Task: estimate the AM05 result for B2 burnt lime (external pressure of 6 GPa).
Answer: direction-averaged hole mass m$_{h}$ (harmonic mean) 0.679 mₑ

Q: What does r²SCAN give for Al3GaO4 (C2)?
A: The direction-averaged hole mass m$_{h}$ (harmonic mean) is 1.158 mₑ and the median of the energy distribution of optical transitions is 7.452 eV.

Q: What does rVV10 give for C$_{4}$H$_{9}$N$_{7}$ (P2$_{1}$/m, monoclinic) (external pressure of 6 GPa) (remark: doubtful)?
A: The direction-averaged hole mass m$_{h}$ (harmonic mean) is 4.982 mₑ.

Task: estimate the r²SCAN result for SbGaO3 (Pnma).
Answer: direction-averaged hole mass m$_{h}$ (harmonic mean) 2.425 mₑ and median of the energy distribution of optical transitions 6.436 eV

Q: What does r2SCAN+D4 give for C2N2S2Se (Pnma) (at 0.5 GPa)?
A: The direction-averaged hole mass m$_{h}$ (harmonic mean) is 2.114 mₑ.

Task: estimate the r2SCAN+D3(BJ) result for C$_{28}$H$_{12}$F$_{4}$N$_{4}$O$_{2}$S$_{2}$ (P$\bar{1}$, triclinic) (remark: doubtful: two programs disagree under rVV10).
Answer: direction-averaged hole mass m$_{h}$ (harmonic mean) 1.604 mₑ

Task: estimate the r2SCAN+D3(BJ) result for TiPt$_{2}$S$_{2}$Se$_{4}$ (Cm, monoclinic) (keeping the ZrPt$_{2}$S$_{2}$Se$_{4}$ lattice) (remark: doubtful).
Answer: direction-averaged hole mass m$_{h}$ (harmonic mean) 0.849 mₑ

Task: estimate the rVV10 result for LaScH$_{2}$ClI$_{3}$ (P3m1, trigonal).
Answer: direction-averaged hole mass m$_{h}$ (harmonic mean) 2.324 mₑ

Q: What does GLLB-SC give for C$_{4}$H$_{5}$IN$_{2}$O (P$\bar{1}$, triclinic)?
A: The direction-averaged hole mass m$_{h}$ (harmonic mean) is 3.581 mₑ.

Q: What does r2SCAN+D3(BJ) give for C$_{18}$H$_{14}$N$_{2}$S$_{4}$ (P2$_{1}$/c, monoclinic) (-0.5% biaxial strain parallel to (100)) (remark: doubtful)?
A: The direction-averaged hole mass m$_{h}$ (harmonic mean) is 4.332 mₑ.

Task: estimate the LDA result for Sb4TeSe3I4 (P3m1).
Answer: direction-averaged hole mass m$_{h}$ (harmonic mean) 0.348 mₑ

Q: What does PBEsol give for Na2CdSiS4 (I-42m)?
A: The direction-averaged hole mass m$_{h}$ (harmonic mean) is 1.261 mₑ, the Hill shear modulus is 7.18 GPa, the Young's modulus E in the Hill approximation is 20.34 GPa, the elastic tensor component C$_{11}$ is 50.72 GPa and the elastic tensor component C$_{12}$ is 40.96 GPa.

Task: estimate the HSE06 result for argyrodite Li$_{6}$PO$_{5}$Br (remark: doubtful).
Answer: direction-averaged hole mass m$_{h}$ (harmonic mean) 2.473 mₑ

Task: estimate the GLLB-SC result for C14H14N4O6 (P-1) (at 1.5 GPa) (remark: doubtful).
Answer: direction-averaged hole mass m$_{h}$ (harmonic mean) 7.451 mₑ

Task: estimate the PBEsol result for ordered BeS$_{0.2}$Te$_{0.8}$ (Imm2, orthorhombic).
Answer: direction-averaged hole mass m$_{h}$ (harmonic mean) 0.343 mₑ, Hill shear modulus 43.95 GPa, Young's modulus E in the Hill approximation 107.6 GPa, Poisson's ratio from the Hill-averaged bulk and shear moduli 0.224 and longitudinal acoustic velocity (polycrystalline average) 5.077 km s⁻¹

Task: estimate the LDA result for MgCdZnSnS$_{4}$ (I$\bar{4}$, tetragonal).
Answer: direction-averaged hole mass m$_{h}$ (harmonic mean) 0.712 mₑ